According to rev-vdW-DF2, the band of the antisymmetric La-O stretch of OH bonded to three La (mixed with the bend of OH bonded to three La; one mode per cell) at the reacting site before the step O-H* + SiMe3(NMe2) → O-SiMe3* + HNMe2 on hydroxylated h-La2O3(0001) slab carrying 10.0 OH groups per nm² (A_cell = 1.2 nm²) (remark: not checked against measurements; one of several forms of this termination; less sure, as it couples to atoms that were held) has an infrared intensity (per cell, field normal to the surface) of 1.1 km/mol.

According to HSE06 on r2SCAN geometries, a Ga atom (neighbours O at 1.83, 1.86, 1.87 and 1.90 Å; nearest metal In at 3.12 Å; 5.82 Å from the defect) at an O vacancy holding one H (charge 0; as H on metal; the missing O was bonded to 1 In and 2 Ga; nearest metals Ga at 1.8 Å, In at 2.1 Å, Ga at 2.8 Å, In at 3.5 Å and Ga at 3.7 Å) in amorphous InGaO_x (In/Ga = 1/1) (remark: not checked against measurements; a learned potential made the glass; it may ionize in a larger cell; this method's Ga and In couplings were 30 to 70% too small in two measured radicals; the isotropic part lacks core polarization; this form is never the stable one in HSE06) has an isotropic ⁶⁹Ga hyperfine coupling of 104 MHz, a principal ⁶⁹Ga hyperfine value (smallest in size) of 101 MHz, a principal ⁶⁹Ga hyperfine value (middle in size) of 102 MHz and a principal ⁶⁹Ga hyperfine value (largest in size) of 108 MHz.

At the rev-vdW-DF2 level, the band of the N-H stretch of weakly hydrogen-bonded NH bonded to two Si (one mode per cell) at the reacting site after the step Ru(dmbd)(CO)3 → Ru(dmbd)(CO)2* + CO (dmbd = 2,3-dimethylbutadiene) on β-Si3N4(0001) (NH2: 6.0 nm⁻², NH: 6.0 nm⁻²) (A_cell = 1.5 nm²) (remark: not checked against measurements; the product may have lower forms) shows an infrared intensity (per cell, field normal to the surface) of 5.1 km/mol.

According to r2SCAN, an O atom (bonded to 3 Ga; to 2 Ga without the defect; 3.79 Å from the defect) at an O vacancy holding one H (charge +1; as H on metal; the missing O was bonded to 3 Ga; nearest metals Ga at 1.8 Å, Ga at 2.1 Å, Ga at 2.4 Å, Ga at 3.2 Å and Ga at 3.5 Å) in Ga2O3 in the amorphous phase (remark: such values missed their lab check; a learned potential made the glass) has a quadrupole coupling C_Q of ¹⁷O of 5.69 MHz and a field-gradient asymmetry η of 0.73.

At the r2SCAN level, a Ga dangling bond (backed by two As and one O) with added OH near the interface of Al2O3 on Ga-terminated GaAs(001) (0.7 Å into the GaAs from interface 1, its upper cation-terminated (001) face against Al2O3) (remark: one site in one model; the site was built around H, so may be tight; a lower structure may be missing; the passivant also bonds to other atoms; its depth differs with its charge; not checked against measurements) shows a passivation reaction energy (negative if exothermic) exchanging atoms with O2 molecules and H2 molecules (Fermi level at mid-gap of GaAs) of -4.06 eV and a passivation reaction energy (negative if exothermic) from H2O, releasing 1/2 H2 (Fermi level at mid-gap of GaAs) of -1.58 eV.

At the B2GP-PLYP-D3(BJ)//ωB97X-D3(BJ) level, dissociative electron attachment to TeHN(SiMe3)2 in the gas phase yielding neutral TeH and the N(SiMe3)2⁻ anion (hmds: bis(trimethylsilyl)amido) (remark: not checked against measurements) shows a thermochemical threshold energy at 0 K of -0.22 eV.

According to r2SCAN+rVV10//rev-vdW-DF2, the reaction cyclo[CCCHCHCHCH]* → CCHCHCHCHC* on Mo/Si-terminated tetragonal MoSi2(110) (remark: the same calculation in rev-vdW-DF2 missed its lab check) has an activation barrier from the adsorbed reactant of 2.21 eV.

At the r2SCAN+rVV10//rev-vdW-DF2 level, SiHOC(CH3)(CHC(CH3)(O))(ads) → SiOC(CH3)(CHC(CH3)(O))(ads) + H(ads) on Ru(10-11) (remark: the same calculation in rev-vdW-DF2 missed its lab check; the saddle is mainly another motion than the bond's breaking) shows an activation barrier from the adsorbed reactant of 0.08 eV.